Calculated properties

KLaFe(CN)6 [P-31c]
functional: r2SCAN meta-GGA
rms displacement at 298 K (K, c): 0.223 Å
rms displacement at 298 K (K, perpendicular to c): 0.152 Å
rms displacement at 298 K (La, c): 0.147 Å
rms displacement at 298 K (La, perpendicular to c): 0.129 Å
rms displacement at 298 K (Fe, c): 0.104 Å
rms displacement at 298 K (Fe, perpendicular to c): 0.119 Å

CuAl2CrTi2S8 [Cm]
functional: r2SCAN meta-GGA
rms displacement at 298 K (Cu, a): 0.094 Å
rms displacement at 298 K (Cu, b): 0.097 Å
rms displacement at 298 K (Cu, c): 0.095 Å
rms displacement at 298 K (Al, a): 0.086 Å
rms displacement at 298 K (Al, b): 0.087 Å
rms displacement at 298 K (Al, c): 0.083 Å

Ba2GeS3F2 [Pnma]
functional: r2SCAN meta-GGA
rms displacement at 298 K (S, a): 0.103 Å
rms displacement at 298 K (S, b): 0.105 Å
rms displacement at 298 K (S, c): 0.118 Å
rms displacement at 298 K (F, a): 0.110 Å
rms displacement at 298 K (F, b): 0.113 Å
rms displacement at 298 K (F, c): 0.115 Å

HfTi2N [Cmmm]
functional: r2SCAN meta-GGA
rms displacement at 298 K (Hf, a): 0.055 Å
rms displacement at 298 K (Hf, b): 0.074 Å
rms displacement at 298 K (Hf, c): 0.054 Å
rms displacement at 298 K (Ti, a): 0.060 Å
rms displacement at 298 K (Ti, b): 0.058 Å
rms displacement at 298 K (Ti, c): 0.060 Å

Ca4Ta2O9 [P-3c1]
functional: r2SCAN meta-GGA
rms displacement at 298 K (Ca, c): 0.083 Å
rms displacement at 298 K (Ca, perpendicular to c): 0.077 Å
rms displacement at 298 K (Ta, c): 0.064 Å
rms displacement at 298 K (Ta, perpendicular to c): 0.063 Å
rms displacement at 298 K (O, c): 0.086 Å
rms displacement at 298 K (O, perpendicular to c): 0.082 Å

TmCuW2O8 [P2/c]
functional: r2SCAN meta-GGA
rms displacement at 298 K (Tm, a): 0.093 Å
rms displacement at 298 K (Tm, b): 0.090 Å
rms displacement at 298 K (Tm, c): 0.080 Å
rms displacement at 298 K (Cu, a): 0.092 Å
rms displacement at 298 K (Cu, b): 0.154 Å
rms displacement at 298 K (Cu, c): 0.104 Å

Mg2CdSeS2 [Cmc21]
functional: r2SCAN+rVV10
rms displacement at 298 K (Se, a): 0.109 Å
rms displacement at 298 K (Se, b): 0.116 Å
rms displacement at 298 K (Se, c): 0.125 Å
rms displacement at 298 K (S, a): 0.113 Å
rms displacement at 298 K (S, b): 0.110 Å
rms displacement at 298 K (S, c): 0.115 Å

Y4MnOSe6 [P63mc]
functional: r2SCAN meta-GGA
rms displacement at 298 K (Se, c): 0.102 Å
rms displacement at 298 K (Se, perpendicular to c): 0.107 Å

MgCdSe2 [Pmc21]
functional: r2SCAN+rVV10
rms displacement at 298 K (Se, a): 0.127 Å
rms displacement at 298 K (Se, b): 0.132 Å
rms displacement at 298 K (Se, c): 0.131 Å

inverse spinel NiGa2O4 [Imma]
functional: r2SCAN+U
rms displacement at 298 K (Ni, a): 0.060 Å
rms displacement at 298 K (Ni, b): 0.061 Å
rms displacement at 298 K (Ni, c): 0.060 Å
rms displacement at 298 K (Ga, a): 0.062 Å
rms displacement at 298 K (Ga, b): 0.057 Å
rms displacement at 298 K (Ga, c): 0.058 Å

Ba3GdInS6 [R-3c]
functional: r2SCAN+rVV10
rms displacement at 298 K (Ba, c): 0.099 Å
rms displacement at 298 K (Ba, perpendicular to c): 0.097 Å
rms displacement at 298 K (Gd, c): 0.079 Å
rms displacement at 298 K (Gd, perpendicular to c): 0.091 Å
rms displacement at 298 K (In, c): 0.079 Å
rms displacement at 298 K (In, perpendicular to c): 0.091 Å

BiCoO(PO4) [P21/c]
functional: r2SCAN+U
rms displacement at 298 K (P, a): 0.078 Å
rms displacement at 298 K (P, b): 0.066 Å
rms displacement at 298 K (P, c): 0.072 Å
rms displacement at 298 K (O, a): 0.100 Å
rms displacement at 298 K (O, b): 0.093 Å
rms displacement at 298 K (O, c): 0.099 Å